Crystal & Case & Theory & Remark & Standard reduction potential vs SHE [V] \\
\hline
aqueous half-reaction [CeF2(H2O)6]²⁺ + e⁻ ⇌ [CeF2(H2O)6]⁺ & - & ωB97M-V/SMD//B3LYP-D4 with no outer waters and a literature proton hydration energy & this method missed its lab check; the method's mean absolute error on like measurements is 0.49 V & 1.61 \\
aqueous half-reaction [Ce(C3H3O4)(OH)(H2O)6]²⁺ + H2O + e⁻ ⇌ [Ce(C3H2O4)(H2O)8]⁺ & ligand, in any protonation state: malonate & r2SCAN-D4/SMD//B3LYP-D4 with no outer waters and a literature proton hydration energy & the same calculation in ωB97M-V/SMD missed its lab check; the method's mean absolute error on like measurements is 0.26 V; Ce's f orbital was held fixed, which can move it by several kJ/mol & 0.85 \\
aqueous half-reaction [MnO3(OH)] + H⁺ + e⁻ ⇌ [MnO2(OH)2] & - & PBE0-D3(BJ)/SMD//B3LYP-D4 with no outer waters & the same calculation in ωB97M-V/SMD missed its lab check; the method's mean absolute error on like measurements is 0.38 V & 1.88 \\
aqueous half-reaction [MoOF2(OH)(H2O)2] + e⁻ ⇌ [MoF2(OH)3(H2O)]⁻ & - & ωB97M-V/SMD//B3LYP-D4 with no outer waters and a literature proton hydration energy & this method missed its lab check; the method's mean absolute error on like measurements is 0.49 V; a structure keeps a stray imaginary mode & -0.35 \\
aqueous half-reaction [Co(C2H4NO2)(H2O)4]²⁺ + e⁻ ⇌ [Co(C2H4NO2)(H2O)4]⁺ & ligand, in any protonation state: glycinate & ωB97M-V/SMD//B3LYP-D4 with no outer waters and a literature proton hydration energy & this method missed its lab check; the method's mean absolute error on like measurements is 0.49 V & 1.87 \\
aqueous half-reaction [Sn(C6H4O2)(OH)2(H2O)2] + 2 e⁻ ⇌ [Sn(C6H4O2)(OH)2]²⁻ + 2 H2O & ligand, in any protonation state: catecholate & PBE0-D3(BJ)/SMD//B3LYP-D4 with no outer waters and a literature proton hydration energy & the same calculation in ωB97M-V/SMD missed its lab check; the method's mean absolute error on like measurements is 0.38 V & -0.48 \\
aqueous half-reaction [Cu(C5H7NO4)(H2O)3] + e⁻ ⇌ [Cu(C5H7NO4)(H2O)]⁻ + 2 H2O & ligand, in any protonation state: L-glutamate & LC-ωPBE-D3(BJ)/SMD//B3LYP-D4 with no outer waters and a literature proton hydration energy & the same calculation in ωB97M-V/SMD missed its lab check; the method's mean absolute error on like measurements is 0.44 V & 0.18 \\
[VOCl(OH)(H$_{2}$O)$_{3}$]⁺ + H⁺ + e⁻ = [VOCl(H$_{2}$O)$_{4}$]⁺ (aqueous) & - & ωB97M-V/SMD//B3LYP-D4 with no outer waters & this method missed its lab check; the method's mean absolute error on like measurements is 0.49 V & 1.65 \\
the aqueous half-reaction [SnCl3(OH)2(H2O)]⁻ + 2 H⁺ + 2 e⁻ ⇌ [SnCl3]⁻ + 3 H2O & - & ωB97M-V/C-PCM//B3LYP-D4 with no outer waters & the same calculation in ωB97M-V/SMD missed its lab check & 0.48 \\
aqueous half-reaction [Ru(C2H4NO2)(H2O)4]²⁺ + e⁻ ⇌ [Ru(C2H4NO2)(H2O)4]⁺ & ligand, in any protonation state: glycinate & PBE0-D3(BJ)/SMD//B3LYP-D4 with no outer waters and a literature proton hydration energy & the same calculation in ωB97M-V/SMD missed its lab check; the method's mean absolute error on like measurements is 0.38 V & 0.21 \\
aqueous half-reaction [MoOCl2(H2O)3] + e⁻ ⇌ [MoCl2(OH)2(H2O)2]⁻ & - & ωB97M-V/C-PCM//B3LYP-D4 with no outer waters and a literature proton hydration energy & the same calculation in ωB97M-V/SMD missed its lab check & -0.39 \\
aqueous half-reaction [CrO3Cl]⁻ + 2 H2O + 3 H⁺ + 3 e⁻ ⇌ [CrCl(OH)3(H2O)2]⁻ & - & ωB97M-V/SMD//B3LYP-D4 with no outer waters & this method missed its lab check; the method's mean absolute error on like measurements is 0.49 V & 1.17 \\
aqueous half-reaction [Ce(C2O4)(H2O)6]²⁺ + e⁻ ⇌ [Ce(C2O4)(H2O)6]⁺ & ligand, in any protonation state: oxalate & PBE0-D3(BJ)/SMD//B3LYP-D4 with 12 explicit outer waters & the method's mean absolute error on like measurements is 0.19 V & 1.76 \\
aqueous half-reaction [MnF3(H2O)3] + e⁻ ⇌ [MnF3(H2O)3]⁻ & - & LC-ωPBE-D3(BJ)/SMD//B3LYP-D4 with no outer waters and a literature proton hydration energy & the same calculation in ωB97M-V/SMD missed its lab check; the method's mean absolute error on like measurements is 0.44 V & 0.12 \\
aqueous half-reaction [CeF(H2O)7]³⁺ + e⁻ ⇌ [CeF(H2O)7]²⁺ & - & ωB97M-V/SMD//B3LYP-D4 with 12 explicit outer waters & the method's mean absolute error on like measurements is 0.19 V; a structure keeps a stray imaginary mode & 1.88 \\
aqueous half-reaction [CrO2F3]⁻ + H2O + 3 H⁺ + 3 e⁻ ⇌ [CrF3(OH)(H2O)2]⁻ & - & PBE0-D3(BJ)/SMD//B3LYP-D4 with no outer waters & the same calculation in ωB97M-V/SMD missed its lab check; the method's mean absolute error on like measurements is 0.38 V & 1.52 \\
[VOF$_{2}$(H$_{2}$O)$_{3}$]⁺ + H⁺ + e⁻ = [VF$_{2}$(OH)(H$_{2}$O)$_{3}$]⁺ (aqueous) & - & r2SCAN-D4/SMD//B3LYP-D4 with 12 explicit outer waters & the method's mean absolute error on like measurements is 0.30 V & 0.37 \\
aqueous half-reaction [MoOF4(HF)] + H⁺ + e⁻ ⇌ [MoF5(H2O)] & - & PBE0-D3(BJ)/SMD//B3LYP-D4 with no outer waters & the same calculation in ωB97M-V/SMD missed its lab check; the method's mean absolute error on like measurements is 0.38 V & 0.38 \\
aqueous half-reaction [Cu(OH)4]⁻ + e⁻ ⇌ [Cu(OH)4]²⁻ & - & PBE0-D3(BJ)/SMD//B3LYP-D4 with no outer waters and a literature proton hydration energy & the same calculation in ωB97M-V/SMD missed its lab check; the method's mean absolute error on like measurements is 0.38 V & 0.39 \\
aqueous half-reaction [SbOCl2(OH)3]²⁻ + 2 H⁺ + 2 e⁻ ⇌ [SbCl2(OH)3]²⁻ + H2O & - & PBE0-D3(BJ)/SMD//B3LYP-D4 with no outer waters & the same calculation in ωB97M-V/SMD missed its lab check; the method's mean absolute error on like measurements is 0.38 V & 0.95 \\
aqueous half-reaction [RuO2(H2O)4]²⁺ + 2 H⁺ + 2 e⁻ ⇌ [RuO(H2O)5]²⁺ & - & PBE0-D3(BJ)/SMD//B3LYP-D4 with 12 explicit outer waters & the method's mean absolute error on like measurements is 0.19 V & 1.45 \\
the aqueous half-reaction [Co(C3H4N2)(H2O)5]³⁺ + e⁻ ⇌ [Co(C3H4N2)(H2O)5]²⁺ & ligand, in any protonation state: pyrazole & r2SCAN-D4/SMD//B3LYP-D4 with no outer waters and a literature proton hydration energy & the same calculation in ωB97M-V/SMD missed its lab check; the method's mean absolute error on like measurements is 0.26 V & 1.81 \\
aqueous half-reaction [FeF(H2O)5]²⁺ + e⁻ ⇌ [FeF(H2O)5]⁺ & - & PBE0-D3(BJ)/SMD//B3LYP-D4 with 12 explicit outer waters & the method's mean absolute error on like measurements is 0.19 V & 0.94 \\
aqueous half-reaction [MoO2(H2O)4]²⁺ + H⁺ + e⁻ ⇌ [MoO(OH)(H2O)4]²⁺ & - & LC-ωPBE-D3(BJ)/SMD//B3LYP-D4 with no outer waters & the same calculation in ωB97M-V/SMD missed its lab check; the method's mean absolute error on like measurements is 0.44 V & 0.78 \\